formula; space group; case; functional; remark; electron effective mass m* [m_0]
tetragonal C5H5NO; P4_12_12, tetragonal; at p = 6 GPa; MS1; -; 2.22
trigonal ordered PbMg2S0.5Se2.5; P3m1, trigonal; -; DFT (PBEsol); -; 0.76
fcc Xe; Fm-3m; -; r2SCAN+D3(BJ); -; 0.40
LiHfRhGe; F-43m; -; TASK; doubtful; 0.62
monoclinic tungsten aluminum oxide WAlO4; C2/m, monoclinic; -; r2SCAN meta-GGA; doubtful; 3.58
monoclinic S2As2O9; P2_1/c, monoclinic; -; DFT-LDA; -; 1.43
triclinic AsSeI; P-1, triclinic; at the lattice parameters of AsSI; AK13; -; 0.50
stibnite Sb2S3; Pnma, orthorhombic; +0.75% [001]/[010] shear strain; r2SCAN+D3(BJ); -; 0.41
Ba3ZnS4; R-3c; -; SG4; -; 0.87
C16H12N2O8PtS4; P-1; at 8 GPa; r2SCAN+rVV10; -; 0.99
hexagonal magnesium zirconium telluride MgZrTe2; P6_3/mmc, hexagonal; at p = 2 GPa; MS2; doubtful: the gap is so narrow that the bands may be inverted; 0.57
tetragonal gold indium sulfide AuInS2; P4_2/m, tetragonal; (001) biaxial strain, ε = -0.5%; r2SCAN meta-GGA; doubtful: it relaxed to a cell whose proportions differ from the given one's by over 8%; 0.94
rhombohedral GeZr3SnO10; R3m, rhombohedral; at the lattice parameters of HfZr3SnO10; DFT (PBEsol); -; 0.76
chalcopyrite MgSiP2; -; uniaxial strain ∥ [110]: -4.5%, transverse dimensions constant; HSE06 hybrid DFT; -; 0.33
monoclinic C6H9N3S2; P2_1, monoclinic; (001) biaxial strain, ε = +1.5%; DFT-LDA; -; 1.99
rhombohedral ordered Mg0.2Zn0.8S0.6Se0.4; R3m, rhombohedral; -; DFT (PBEsol); -; 0.15
tetragonal K2SF2Cl4; I4/mmm, tetragonal; -; r2SCAN meta-GGA; -; 0.81
orthorhombic C3H3IO2; Cmce, orthorhombic; at p = 0.5 GPa; rVV10; -; 1.95
SnGeSi8; Imm2; -; mBJ; -; 0.30
C10H8N2S2; P21/c; at 4.5 GPa; r2SCAN+rVV10; doubtful; 1.01
cubic potassium barium phosphide KBaP; F-43m, cubic; +2.4% biaxial (110) strain at constant perpendicular cell length; DFT-LDA; -; 0.23
Na4GaBr5; C2/m; -; r2SCAN meta-GGA; doubtful; 0.75
C6H4ClNO; P21; +1% biaxial strain in the (100) plane; r2SCAN+D3(BJ); doubtful; 4.29
gamma-Ni2SiO4; -; at p = 5 GPa; HSE06 hybrid DFT; -; 1.20